DFT results

crystal & symmetry & method & absorption coefficient at 589 nm [per μm] \\
\hline
Cs2CdZrSe4 & Fddd & r2SCAN with independent particles and HSE06's gap & 0.00 \\
MgMo2O7 & P21/c & r2SCAN with independent particles and HSE06's gap & 0.00 \\